Calculated properties

Calculations on Ba<sub>2</sub>Ta<sub>4</sub>Se<sub>5</sub>S<sub>3</sub> [Cm, #8] with DFT (r2SCAN) yield an electronic permittivity by r2SCAN of 11.48. With DFT (r2SCAN), we obtain for Na2LiAlF6 [P21/c] an electronic permittivity by r2SCAN of 1.91. Calculations on lithium calcium silicate [I-42m, #121] with DFT (r2SCAN) yield an electronic permittivity by r2SCAN of 2.90. With DFT (r2SCAN), we obtain for Mg5SeS4 [R-3m] an electronic permittivity by r2SCAN of 5.08. Calculations on Cs3AlO3 [P21/c] with DFT (r2SCAN) yield an electronic permittivity by r2SCAN of 3.15. Calculations on Tl2HgSnSe4 [I-42m] with DFT (r2SCAN) yield an electronic permittivity by r2SCAN of 9.27. With DFT (r2SCAN), we obtain for RaBaHf<sub>2</sub>O<sub>6</sub> [P6<sub>3</sub>/mmc, #194] an electronic permittivity by r2SCAN of 4.05. With DFT (r2SCAN), we obtain for pyrochlore lutetium pyrogermanate an electronic permittivity by r2SCAN of 4.10.